Computed values

r²SCAN gives Al(AsF6)F2 in C2/m (temperature: 600, phases: crystal) a volume of the crystal at 600 K, by ab initio dynamics of 12.60 Å³ per atom.

r²SCAN gives FeNb4Te4 in P4/mcc a volume of 31.2 Å³ per atom.

r²SCAN predicts that Ba2IrHO3 in Immm has a density of 8.23 g/cm³, an energy above competing phases of 171 meV/atom, a cohesive energy of 5.00 eV/atom and a states at Fermi level of 0.23 per eV per atom.

HSE gives CuO (copper monoxide) in Cccm, No. 66 a computed band gap of 2.52 eV.

r²SCAN predicts that Co₆Ag₃C in Fmmm, No. 69 has a bulk modulus of 147 GPa.

r²SCAN predicts that EuTa2S6 in P21/c has a formation energy of -1.40 eV per atom.

derived from diffusion Monte Carlo on cohesion (with LDA's fixed nodes) and from the RPA on formation and cohesion (on r2SCAN's orbitals) predicts that C₈HS in P1, No. 1 has a shortfall of the RPA's cohesive energy of 0.44 eV per atom.

r²SCAN predicts that InRuO₄ in P2₁/c, No. 14 has a net magnetic moment of 0.00 μB per atom.

r²SCAN predicts that the (101̄7) face of Mo₂O₃ (dimolybdenum trioxide) in R3̄c, No. 167 has a work function of 4.12 eV.

r²SCAN predicts that Li2Ba2Mn6P4OSe2 in I4/mmm has a density of 4.60 g/cm³, an energy above competing phases of 98 meV/atom and a cohesive energy of 4.01 eV/atom.

r²SCAN gives Y₃Sc₇Rh₆B₁₄ in P6/mmm, No. 191 (spin-restricted) a density of 5.96 g/cm³, a cohesive energy of 6.16 eV/atom and a states at Fermi level of 0.312 per eV per atom.

GGA-PBEsol gives W₃Mo₃Co₄Be₂C₂ in F4̄3m, No. 216 a largest atomic moment of 0.59 μB, a magnetisation of 0.20 T, a size of the spin polarisation at Fermi level of 19 % and a lead of parallel spins over the best other order of 15 meV per magnetic atom.

r2SCAN+rVV10 gives Mn2Rh2S5 in P3m1 a net magnetic moment of 0.00 μB per atom.

r2SCAN+U+rVV10 gives NiSn₂O₅ in Pm, No. 6 a density of 6.88 g/cm³ and an energy above competing phases of 30 meV/atom.

r²SCAN gives ZnAl₂Si₂ in Pmma, No. 51 a density of 3.35 g/cm³.

r²SCAN predicts that Sr2MgAlN3 in Pc has a formation energy of -0.66 eV per atom.

r2SCAN+U+rVV10 predicts that CuFeGaGeO₆ in Cm, No. 8 has a formation energy of -1.61 eV per atom.

r²SCAN gives MoNi₂Si₂ in Ibam, No. 72 a net magnetic moment of 0.00 μB per atom.

HSE gives Sr₂YFe₃O₈ in P4/mmm, No. 123 a computed least direct gap of 2.73 eV and a computed band gap with spin-orbit coupling of 2.34 eV.

r²SCAN predicts that the (101̄1) face of SrY₃Cu₄O₈ in R3̄m, No. 166 has a surface energy of 0.68 J/m².

r²SCAN predicts that Mn2FeCo in P4/mmm has a volume of 12.3 Å³ per atom.

r2SCAN+U gives FeMoO3 in C2/m a magnetisation with spins free to turn of 0.00 T and a net moment per magnetic atom with spins free to turn of 0.00 μB.

r2SCAN+rVV10 predicts that BrF (bromine(I) fluoride) in Cmc2₁, No. 36 has a volume of 22.0 Å³ per atom.

r²SCAN predicts that KLaNiN2 in C2/m has a volume of 19.8 Å³ per atom.